According to rev-vdW-DF2, Ni(CH2CHCH2)Cp adsorbed on Si-terminated NiSi2(111) precovered with 15.6 Si per nm² (1.15 nm² cell) has a shortest interfacial C–Si bond, adsorbate C to surface Si of 1.92 Å, a length of the longest Ni-C bond within the adsorbed species of 2.13 Å and a r_max(C–C), adsorbate-internal bonds of 1.51 Å.
According to rev-vdW-DF2, CH3NHCH2 on Co/Si-terminated CoSi2(110) has a shortest interfacial C–Si bond, adsorbate C to surface Si of 1.94 Å, a shortest interfacial N–Si bond, adsorbate N to surface Si of 1.99 Å, an intra-adsorbate C–H bond length of 1.10 Å, an intra-adsorbate C–N bond length of 1.49 Å and an intra-adsorbate N–H bond length of 1.04 Å.
At the rev-vdW-DF2 level, the CHCHCCHC adsorbate on a Mo/Si-terminated (110) slab of tetragonal MoSi2 shows a shortest interfacial C–Si bond, adsorbate C to surface Si of 1.85 Å, a shortest interfacial C–Mo bond, adsorbate C to surface Mo of 2.27 Å, a r_max(C–C), adsorbate-internal bonds of 1.46 Å and an intra-adsorbate C–H bond length of 1.10 Å.